First-principles data

tetragonal CaMgBeN2 [P4/nmm, No. 129] was studied in DD-RSH-CAM, where its calculated band gap equals 2.79 eV.
TaI3Br [Cm] was studied in r2SCAN+rVV10, where its calculated band gap equals 0.96 eV.
cubic Na(ClO4)He4 [F-43m, No. 216] was studied in PBE0, where its calculated band gap equals 9.29 eV.
monoclinic CaTiN2 [P2/c, No. 13] was studied in HSE06 hybrid DFT, where its calculated band gap equals 1.15 eV.
SrAgSeF [P4/nmm] was studied in HSE06 hybrid DFT, where its calculated band gap equals 2.02 eV.
Within HSE06 hybrid DFT, rhombohedral RbSmSe2 [R-3m, No. 166] (remark: 4f levels left out) is found to have a calculated band gap of 2.64 eV.
Within r2SCAN meta-GGA, orthorhombic PaFe [Cmcm, No. 63] is found to have a calculated band gap of 0.00 eV.
Within HSE06 hybrid DFT, trigonal ScVCO2 [P3m1, No. 156] is found to have a calculated band gap of 0.37 eV.